Simulation summary

Calculations on trigonal As2 Mg1 O6 [P-31m] with DFT-PBEsol (remark: doubtful) yield a direction-averaged hole mass mh (harmonic mean) of 3.228 mₑ. With DFT-r2SCAN, we obtain for orthorhombic Ni2 Pd3 Pt1 Si3 [Amm2] (-0.75% biaxial strain in the (001) plane) a volume of 13.1 Å^3/atom. With optB88-vdW, we obtain for cubic Pt3Al (+2% biaxial strain in the (111) plane) a volume of 15.5 Å^3/atom. With WC, we obtain for orthorhombic S1 Se1 Ti1 [I2_12_12_1] (-1% uniaxial strain along [010]) a me* of 1.27 mₑ. Calculations on triclinic C4H4Br2 [P-1] with r2SCAN+D4 yield a me* of 1.53 mₑ. Calculations on orthorhombic Ba1 O4 Sn1 Sr1 [Cmcm] with MACE-MPA-0 (machine-learned potential) yield a volume of 16.2 Å^3/atom. With DFT-PBEsol, we obtain for cubic C2 N4 Si1 [Pn-3m] (+2% biaxial strain in the (001) plane) a volume of 21.2 Å^3/atom. With BEEF-vdW, we obtain for trigonal Hg1 Pb1 Te4 Zn2 [P3m1] an onset energy of strong light absorption (abs. coeff. 10/μm) of 1.363 eV, a reflectance at 589 nm of 35.42 %, a refractive index at 589 nm of 3.680, a 589 nm extinction coefficient of 0.944, a refractive index at 193 nm of 1.171 and a 193 nm extinction coefficient of 1.937. Calculations on tetragonal Cd2 Ge1 Se4 [I-42m] with DFT-HSE06 yield a calculated band-gap energy of 2.30 eV. Calculations on NaIn3 [Pm-3m] with WC yield a lowest ω_opt(Γ) (< 0 if imaginary) of 63.58 1/cm. Calculations on hexagonal Al6 Ga2 Mn1 [P-62m] with DFT-PBEsol yield an incompressibility of 92 GPa. With PET-OMat-S (machine-learned potential), we obtain for rhombohedral Ni3 Ti2 V1 [R-3m] an elastic constant C44 of 54.88 GPa, a Poisson's ratio νH in the Hill approximation of 0.307, a longitudinal sound velocity vl (polycrystalline) of 6.193 km s⁻¹, a transverse wave speed cT in a polycrystalline solid of 3.268 km s⁻¹ and a θD^el of 460.9 K. With DFT-r2SCAN, we obtain for CsAgS3 [C2/c] (-1% biaxial strain in the (001) plane) a volume of 28.3 Å^3/atom. With DFT-PBEsol, we obtain for monoclinic Ca1 O3 Se1 [P2_1/c] (+0.75% biaxial strain in the (010) plane) a volume of 14.2 Å^3/atom. With r2SCAN+rVV10, we obtain for quaternary Heusler CrFeCoGe (+1.6% biaxial strain in the (001) plane) a ⟨vF⟩ of 1.990 10⁵ m/s, a spin polarization near EF of 95.08 %, a largest atomic spin magnetic moment of 2.104 μ_B, an element-resolved orbital moment for the most magnetic element of -0.010 μ_B and an E_strain of 2.003 meV/atom. Calculations on LuScTl2Se4 [P2/m] with DFT-PBEsol yield a volume of 25.9 Å^3/atom.